At the r2SCAN+rVV10 level, Li4RuH6 (Im-3m, No. 229) shows a total magnetic moment per atom of 0.00 Bohr magnetons per atom.
At the r2SCAN level, YOBr (Pmmn) shows an average volume per atom of 24.7 Å³ per atom.
According to r2SCAN+rVV10, MoOCl3 (P-421m) has a total magnetic moment per atom of 0.00 Bohr magnetons per atom.
According to r2SCAN, Ba3Co(CN)3 (P63/m, No. 176) has an average volume per atom of 20.6 Å³ per atom.
At the r2SCAN level, Ca2Zn2TiN4 (C2/m, No. 12) shows a total magnetic moment per atom of 0.00 Bohr magnetons per atom.
According to r2SCAN, HfPdGa (P-62m, No. 189) has an E_f of -0.74 eV atom⁻¹.
According to r2SCAN, CrBeB (Pnma, No. 62) (spin-restricted) has an average volume per atom of 7.9 Å³ per atom.
At the r2SCAN level, Gd2MnTe4 (Fd-3m, No. 227) shows an E_f of -1.33 eV atom⁻¹.
At the r2SCAN level, CsRbAu2O2 (Immm, No. 71) shows an E_f of -0.94 eV atom⁻¹.
According to r2SCAN+rVV10, Cs3SbO3 (P63, No. 173) has a total magnetic moment per atom of 0.00 Bohr magnetons per atom.
According to DD-r2SCANH with spin-orbit coupling, CsIrS2 (R3m, No. 160) has a theoretical E_gap of 2.36 eV.
At the r2SCAN+rVV10 level, cesium magnesium tribromide (CsMgBr3) (Pm-3m, No. 221) shows an average volume per atom of 30.6 Å³ per atom.